DFT results

compound; symmetry; system; method; longest distance from Ge to its first shell of neighbours [Å]; strain normal to the (001) plane [%]
GeSi2; C2/m, no. 12; -3% equibiaxial strain in (001); DFT (PBEsol); 2.414; 2.037